First-principles data

Q: What does r2SCAN-D4//PBE0-D3(BJ) give for the gas-phase reaction Zr(NHtBu)(OMe)3 → Zr(OMe)3 + NHtBu (remark: not checked against measurements)?
A: The ΔH_diss(298 K) of the bond is 363.9 kJ/mol.

Task: estimate the ωB97M(2)//PBE0-D3(BJ) result for the gas-phase reaction Zn(allyl)Me → ZnMe + allyl (remark: not checked against measurements).
Answer: ΔH_diss(298 K) of the bond 247.4 kJ/mol

Q: What does CCSD(T)//PBE0-D3(BJ) give for the gas-phase reaction MoCl2 → MoCl + Cl?
A: The ΔH_diss(298 K) of the bond is 378.3 kJ/mol.

Q: What does ωB97M-V//PBE0-D3(BJ) give for the gas-phase reaction CrO2(NEt2)2 → CrO2(NEt2) + NEt2 (remark: not checked against measurements; unsure, as CCSD(T) disagrees)?
A: The ΔH_diss(298 K) of the bond is 208.0 kJ/mol, the reaction free energy at 298 K and 1 bar is 144 kJ/mol, the reaction free energy at 500 K and 1 bar is 100 kJ/mol and the reaction free energy at 700 K and 1 bar is 56 kJ/mol.

Q: What does ωB97M-V//PBE0-D3(BJ) give for the gas-phase reaction Si(NMe2)3(OEt) → Si(NMe2)3 + OEt (remark: not checked against measurements)?
A: The ΔH_diss(298 K) of the bond is 511.1 kJ/mol, the reaction free energy at 298 K and 1 bar is 446 kJ/mol, the reaction free energy at 500 K and 1 bar is 402 kJ/mol and the reaction free energy at 700 K and 1 bar is 358 kJ/mol.

Task: estimate the ωB97M-V//PBE0-D3(BJ) result for the gas-phase reaction TiCl3(OEt) → TiCl3 + OEt (remark: not checked against measurements; unsure, as CCSD(T) disagrees).
Answer: ΔH_diss(298 K) of the bond 370.4 kJ/mol, reaction free energy at 298 K and 1 bar 318 kJ/mol, reaction free energy at 500 K and 1 bar 280 kJ/mol and reaction free energy at 700 K and 1 bar 242 kJ/mol

Q: What does PBE0-D3(BJ) give for the gas-phase reaction InH → In + H (remark: not checked against measurements; spin-orbit coupling is treated only roughly)?
A: The ΔH_diss(298 K) of the bond is 231.4 kJ/mol and the entropy of reaction at 298 K and 1 bar is 81 J/(mol K).

Task: estimate the ωB97M-V//PBE0-D3(BJ) result for the gas-phase reaction ZrCl3(OMe) → ZrCl3 + OMe (remark: not checked against measurements).
Answer: ΔH_diss(298 K) of the bond 478.2 kJ/mol, reaction free energy at 298 K and 1 bar 430 kJ/mol, reaction free energy at 500 K and 1 bar 395 kJ/mol and reaction free energy at 700 K and 1 bar 360 kJ/mol

Q: What does PBE0-D3(BJ) give for the gas-phase reaction GeMe3(CF3) → GeMe3 + CF3?
A: The ΔH_diss(298 K) of the bond is 326.1 kJ/mol and the entropy of reaction at 298 K and 1 bar is 183 J/(mol K).

Q: What does CCSD(T)//PBE0-D3(BJ) give for the gas-phase reaction AsH2(OtBu) → AsH2 + OtBu (remark: not checked against measurements)?
A: The ΔH_diss(298 K) of the bond is 277.3 kJ/mol.

Q: What does CCSD(T)//PBE0-D3(BJ) give for the gas-phase reaction BMe2(OEt) → BMe2 + OEt (remark: not checked against measurements)?
A: The ΔH_diss(298 K) of the bond is 575.8 kJ/mol.

Q: What does ωB97M(2)//PBE0-D3(BJ) give for the gas-phase reaction BaH2 → BaH + H (remark: not checked against measurements)?
A: The ΔH_diss(298 K) of the bond is 231.4 kJ/mol.